phonons at Γ and the response to a field (r2SCAN+rVV10) predicts that rhombohedral CdGa<sub>4</sub>As<sub>4</sub>S (R3m, no. 160) has a low-frequency dielectric constant used as input to AMSET of 12.7 and an effective polar phonon frequency in energy units of 34 meV.